DFT results

r2SCAN predicts that Ir4Be3Si (I4/mmm) (partner: Cu(001)) has a work of adhesion to Cu(001) by r2SCAN of 2.87 J/m², a wetting ratio with Cu(001) by r2SCAN of 0.82 and an energy of the interface with Cu(001) by r2SCAN of 1.54 J/m².